Calculated properties

| Formula | Symmetry | Functional | Result |
|---|---|---|---|
| AcCl$_{2}$F | #194 | rev-vdW-DF2 | formation energy -3.23 eV per atom |
| CaF$_{6}$Th | #11 | r²SCAN | formation energy -4.39 eV per atom |
| Cs$_{2}$HNiO$_{5}$P | #11 | r²SCAN | formation energy -1.94 eV per atom |
| Li3Sc3Ni2Pb3 | P3m1 | r²SCAN | density 7.64 g/cm³; cohesive energy 3.54 eV/atom; states at Fermi level 0.083 per eV per atom |
| BiTe$_{3}$Y | #11 | HSE | calculated band gap 0.44 eV |
| EuHI$_{2}$O | #11 | r²SCAN | formation energy -1.66 eV per atom |
| HZr | #227 | r²SCAN | formation energy -0.35 eV per atom |
| O$_{6}$OsRb$_{2}$Ta | #186 | r²SCAN | formation energy -2.09 eV per atom |